Computed values

| formula | symmetry | system | functional | film refractive index at 193 nm | film extinction coefficient at 193 nm |
|---|---|---|---|---|---|
| Ta₈Fe | #139 | gap: HSE06, wavelength: 193, period: 100, width: 30, height: 150 | r2SCAN, with independent particles | 1.65 | 3.15 |